Computed values

When an ordered monolayer of the sulfonic acid C4H10O3S (R-SO3H → RSO3* + ½ H2, R = butyl) on pristine Cu(100) (5.26 molecules per nm², 2 per cell) is calculated with rev-vdW-DF2 (remark: not checked against measurements), the monolayer formation energy per molecule from the uncoated substrate and the vapor (negative values favorable) is -1.48 eV, the area-normalised energy of reaction between the uncoated substrate and the vapour (negative when exothermic) is -7.8 eV/nm² and the substrate work function before coating is 4.81 eV.

When an ordered monolayer of the carboxylic acid C13H23F3O2 (R-COOH → RCOO* + ½ H2, R = 12,12,12-trifluorododecyl) on pristine Ta(110) (3.26 molecules per nm², 1 per cell) is calculated with optB88-vdW on rev-vdW-DF2 geometries (remark: not checked against measurements; a carboxylate has bent over, and binds through its carbon too), the monolayer formation energy per molecule from the uncoated substrate and the vapor (negative values favorable) is -5.16 eV.

When an ordered monolayer of the carboxylic acid C12H24O3 (R-COOH → RCOO* + H*, R = 11-hydroxyundecyl, H* on a surface anion) on unmodified GaN (10-10) surface (2.43 molecules per nm², 2 per cell) is calculated with optB88-vdW on rev-vdW-DF2 geometries (remark: not checked against measurements), the monolayer formation energy per molecule from the uncoated substrate and the vapor (negative values favorable) is -4.74 eV.

We ran BEEF-vdW on rev-vdW-DF2 geometries on an ordered monolayer of the phosphonic acid C10H6F17O3P (R-PO(OH)2 → RPO3H* + H*, R = 1H,1H,2H,2H-perfluorodecyl, H* on a surface anion) on clean h-La2O3(0001) surface (3.74 molecules per nm², 2 per cell) (remark: not checked against measurements; protons moved, so the layer isn't quite the equation's product; includes a rearrangement of the surface) and found that its monolayer formation energy per molecule from the uncoated substrate and the vapor (negative values favorable) is -3.68 eV.

We ran BEEF-vdW on rev-vdW-DF2 geometries on an ordered monolayer of the amine C12H27N (R-NH2 → RNH2*, R = dodecyl) on bare Al(111) (4.84 molecules per nm², 1 per cell) (remark: not checked against measurements; a thicker slab binds a little more weakly) and found that its monolayer formation energy per molecule from the uncoated substrate and the vapor (negative values favorable) is -1.03 eV.

When an ordered monolayer of the amine C4H11N (R-NH2 → RNH2*, R = butyl) on bare tetragonal SrTiO3(001), TiO2-ended (3.3 molecules per nm², 1 per cell) is calculated with BEEF-vdW on rev-vdW-DF2 geometries (remark: not checked against measurements), the monolayer formation energy per molecule from the uncoated substrate and the vapor (negative values favorable) is -1.13 eV.

We ran BEEF-vdW on rev-vdW-DF2 geometries on an ordered monolayer of the alcohol C12H26O (R-OH → RO* + H*, R = dodecyl, H* on a surface anion) on unmodified RuO2 (110) surface (2.55 molecules per nm², 1 per cell) (remark: not checked against measurements; r2SCAN+rVV10's magnetism here may be an artefact; without spin, though the layer may be magnetic) and found that its monolayer formation energy per molecule from the uncoated substrate and the vapor (negative values favorable) is -2.08 eV.

We ran optB88-vdW on rev-vdW-DF2 geometries on an ordered monolayer of the phosphonic acid C4H11O3P (R-PO(OH)2 → RPO3H* + ½ H2, R = butyl) on pristine Pd(111) (4.36 molecules per nm², 2 per cell) (remark: not checked against measurements; r2SCAN+rVV10's magnetism here may be an artefact) and found that its monolayer formation energy per molecule from the uncoated substrate and the vapor (negative values favorable) is -1.47 eV.

We ran optB88-vdW on rev-vdW-DF2 geometries on an ordered monolayer of the amine C6H7N (R-NH2 → RNH2*, R = phenyl) on adsorbate-free rutile-type GeO2(110) (4.2 molecules per nm², 3 per cell) (remark: not checked against measurements; sensitive to the slab's thickness; not every molecule is bonded to the surface) and found that its monolayer formation energy per molecule from the uncoated substrate and the vapor (negative values favorable) is -1.69 eV.

We ran optB88-vdW on rev-vdW-DF2 geometries on an ordered monolayer of the alkyne C8H6 (R-C≡CH → RCC* + ½ H2, R = phenyl) on unmodified RuAl (110) surface (3.99 molecules per nm², 2 per cell) (remark: not checked against measurements; r2SCAN+rVV10's magnetism here may be an artefact) and found that its monolayer formation energy per molecule from the uncoated substrate and the vapor (negative values favorable) is -2.55 eV.

When an ordered monolayer of the carboxylic acid C7H6O2 (R-COOH → RCOO* + H*, R = phenyl, H* on a surface anion) on adsorbate-free rutile-type TiO2(110) (3.49 molecules per nm², 2 per cell) is calculated with r2SCAN+rVV10 on rev-vdW-DF2 geometries (remark: not checked against measurements; sensitive to the slab's thickness), the monolayer formation energy per molecule from the uncoated substrate and the vapor (negative values favorable) is -2.05 eV.

We ran optB88-vdW on rev-vdW-DF2 geometries on an ordered monolayer of the phosphonic acid C18H39O3P (R-PO(OH)2 → RPO3H* + H*, R = octadecyl, H* on a surface anion) on unmodified AlN (10-10) surface (3.24 molecules per nm², 1 per cell) (remark: not checked against measurements; protons moved, so the layer isn't quite the equation's product) and found that its monolayer formation energy per molecule from the uncoated substrate and the vapor (negative values favorable) is -8.65 eV.